DFT results

1. calcium tantalum oxide CaTaO2 (space group C2/m, No. 12), keeping the CaVO2 lattice: LDA electronic DOS in a window of about ±0.4 eV centered on the Fermi energy 0.362 states/eV per atom
2. tantalum niobium oxide TaNbO5 (space group Pm, No. 6), at p = 2.5 GPa: BLYP mean atomic volume 14.3 Å3/atom